Simulation summary

Task: estimate the r²SCAN result for CeCr₂Al₂₀ in Fd3̄m (remark: without LO-TO splitting).
Answer: maximum zone-center phonon frequency (no LO-TO splitting) 421 cm^-1

Q: What does r²SCAN give for Tl₂SnO₃ in Pnma (remark: without LO-TO splitting)?
A: The maximum zone-center phonon frequency (no LO-TO splitting) is 581 cm^-1.

Task: estimate the r²SCAN result for CuCd₂GaS₄ in Cm (remark: without LO-TO splitting).
Answer: maximum zone-center phonon frequency (no LO-TO splitting) 341 cm^-1

Q: What does r²SCAN give for CrTeS in F4̄3m (remark: without LO-TO splitting)?
A: The maximum zone-center phonon frequency (no LO-TO splitting) is 371 cm^-1.